Calculated properties

Task: estimate the TASK result for interstitial C near the interface of SiO2 on the polar faces of 4H-SiC (model 3) (1.3 Å into the amorphous SiO2 from interface 1, the Si face, (0001), of 4H-SiC against SiO2, bonded to 1 O + 1 Si at charge +2, bonded to 1 O + 2 Si at charge -2) (remark: one site in one model; includes a wider rearrangement of the stack; the same calculation in HSE06 missed its lab check).
Answer: U_eff = E(q+1) + E(q−1) − 2E(q) at q = +1 0.59 eV, U_eff = E(q+1) + E(q−1) − 2E(q) at q = 0 2.88 eV and U_eff = E(q+1) + E(q−1) − 2E(q) at q = -1 0.07 eV